Computed values

We ran r2SCAN+SOC on CrFeSi (space group No. 65) and found that its orbital moment of Fe for c-axis magnetisation is 0.020 Bohr magnetons and its μ_orb of Fe (spins ∥ a) is 0.012 Bohr magnetons.

When holes in MgS (space group R3m) is calculated with r2SCAN+SOC, the Seebeck coefficient α for a doping density of 1e+18/cm³ at 600 K is 776 uV/K, the Seebeck coefficient α for a doping density of 1e+19/cm³ at 600 K is 577 uV/K, the Seebeck coefficient α for a doping density of 1e+20/cm³ at 600 K is 382 uV/K and the Seebeck coefficient α for a doping density of 1e+21/cm³ at 600 K is 204 uV/K.

We ran r2SCAN+SOC on ScMnRhSi2 (space group I-4m2) and found that its local orbital moment on Mn with [1 0 −0.77] as the spin quantisation axis is 0.021 Bohr magnetons and its m_orb(Mn) for M ∥ b is 0.023 Bohr magnetons.

When Ti-site Nb (NbTi) in ordered PbZr0.2Ti0.8O3 (space group No. 35) (Wyckoff 4e, fractional coordinates (0, 0.1, 0.45), defect formation energy minimized over allowed chemical potentials) is calculated with r2SCAN with HSE06 band edges (remark: further charges may be stable), the defect formation energy E^f for a mid-gap Fermi level is -0.22 eV.

When Sb on Sn's site in YSnF7 (space group P21/c) (in the growth that favours it most) is calculated with r2SCAN with HSE06 band edges, the defect formation energy E^f for a mid-gap Fermi level is -0.35 eV.

When Cs2OsI2Cl4 (space group No. 139) is calculated with r2SCAN+rVV10, the magnitude of the Os quadrupole coupling constant is 701 MHz, the Os NQR frequency ν_NQR (highest line) is 352 MHz and the electric field gradient asymmetry η at the iodine nucleus is 0.25.

When YCoNiSi2 (space group No. 119) is calculated with r2SCAN+SOC, the magnetic anisotropy constant K is -0.24 MJ/m³ and the E_MCA is -0.11 meV per magnetic atom.

When the 193Ir Mössbauer spectrum of Na3TiIr3S8 (space group R-3m) is calculated with DFT (r2SCAN), the Ir quadrupole splitting is -1.81 mm/s, the principal EFG component Vzz at the Ir site is -11.7 ×10²¹ V/m² and the electric field gradient asymmetry η at the iridium nucleus is 0.13.

We ran DFT (r2SCAN) on ordered Hf0.5Ti0.5Ni2 (space group No. 216) and found that its universal anisotropy is 0.03.

We ran DFT (r2SCAN) on Ag6HgF8 (space group R-3) and found that its principal EFG component Vzz at the Hg site is 7.46 ×10²¹ V/m², its electric field gradient asymmetry η at the mercury nucleus is 0.00, its magnitude of the Hg quadrupole coupling constant is 69.8 MHz and its Hg NQR frequency ν_NQR (highest line) is 34.9 MHz.

When Mn3As (space group No. 139) is calculated with DFT (r2SCAN), the ρ × λ (worst axis) is 13.5 ×10⁻¹⁶ Ω m² and the transport spin polarisation is 7 %.

When Sr2Ag2IrO6 (space group No. 12) is calculated with DFT (r2SCAN), the principal EFG component Vzz at the Ir site is -29.5 ×10²¹ V/m², the electric field gradient asymmetry η at the iridium nucleus is 0.19, the magnitude of the Ir quadrupole coupling constant is 582 MHz and the Ir NQR frequency ν_NQR (highest line) is 292 MHz.

When monolayer WTe2 stacked on monolayer PbI2 is calculated with r2SCAN+rVV10, the interface dipole is 0.019 eV.

We ran DFT (r2SCAN) on the Mössbauer hyperfine parameters of 197Au in NbNi3Au2 (space group No. 65) and found that its Au quadrupole splitting is -0.34 mm/s, its principal EFG component Vzz at the Au site is -3.22 ×10²¹ V/m² and its electric field gradient asymmetry η at the gold nucleus is 0.10.

We ran r2SCAN with HSE06 band edges on Re-site Mo (MoRe) in LiBa2ReN4 (space group No. 11) (in the growth regime where the defect forms most readily) and found that its defect formation energy E^f for a mid-gap Fermi level is 0.99 eV.

When Ag4SiO4 (space group No. 86) (evaluated at temperature T = 300 K) is calculated with DFT (r2SCAN), the κ-weighted median phonon relaxation time is 2.7 ps.